Simulation summary

1. silicon dangling bond backed by two Si and one O near the interface of SiO₂ on Si₀.₇₅Ge₀.₂₅(001) biaxially strained to Si, 0.7 Å into the Si0.75Ge0.25 from interface 2, total charge -1, reaction: Si-H → bare Si + H in a nearby bond: HSE (remark: one path at one site in one model; more than one step, with one saddle converged; this method missed its lab check) energy of the transition state relative to the neutral passivated site alone and an electron at the conduction edge of Si0.75Ge0.25 3.12 eV